DFT results

DFT-HSE06 predicts that a Mn substitutional on Ga (Mn_Ga) in CuAu-ordered Ga0.5Al0.5As (an ordered alloy) has a distance from the Mn atom to its nearest neighbour, As (charge 0) of 2.50 Å, a displacement of the Mn atom from the lattice site (charge 0) of 0.01 Å, a distance from the Mn atom to its nearest neighbour, As (charge -1) of 2.52 Å and a displacement of the Mn atom from the lattice site (charge -1) of 0.01 Å.